Simulation summary

crystal  symmetry  functional  remark  E_form [eV per atom]
Hf4NbVC6  C2/m  WC  doubtful: it includes the strain energy of another functional's geometry  -0.82